DFT results

We ran DFT-r2SCAN on Rh3Te2 (Cmcm, No. 63) and found that its energy width ΔE of the hyperbolic window is 0.00 eV.